Computed values

Crystal  Symmetry  Functional  Hole mass (harmonic mean over directions) [m_e]  Shear modulus (Hill average) [GPa]  Young's modulus (Hill average) [GPa]  Elastic constant C11 [GPa]  Elastic constant C12 [GPa]
Be3CdS3Te  R3m, rhombohedral  N12  0.454  40.19  101.8  144.3  55.75